Computed values

* AuCu₂Sn₃(112̄0) surface [#148], 10.9 Å thin film: DFT (PBEsol) surface energy 0.87 J/m²
* ScBr₂I [#12], 2D form, 1L: DFT-LDA ionization energy 6.76 eV